At the optB88-vdW//r2SCAN+rVV10 level, the reaction Hf(NMe2)4 → C8H23HfN4* + H* (by C-H scission; Hf(NMe2)4 = tetrakis(dimethylamido)hafnium) at a full inhibitor layer of iodoethane (bound by EtI → C2H4* + I* + ½ H2; 2.5 per nm²), less one molecule per cell, on clean Ru(0001) (cell footprint 1.57 nm²) (remark: not checked against measurements; no path to this product was searched; the inhibitors move aside, over an unknown barrier) shows a reaction energy (from the separated reactants to the adsorbed products) of -1.04 eV.